First-principles data

1. K2MnV2O7 (R-3m): r2SCAN+U donor d-state share of the VB top or acceptor d-state share of the CB bottom (whichever is smaller) 57 %
2. Pb2MnWO6 (lead manganese tungstate) (Fm-3m): r2SCAN+U donor d-state share of the VB top or acceptor d-state share of the CB bottom (whichever is smaller) 52 %
3. MnMoO4 (I41/a): r2SCAN+U donor d-state share of the VB top or acceptor d-state share of the CB bottom (whichever is smaller) 40 %
4. CoSnWO6 (P42nm): r2SCAN+U donor d-state share of the VB top or acceptor d-state share of the CB bottom (whichever is smaller) 64 %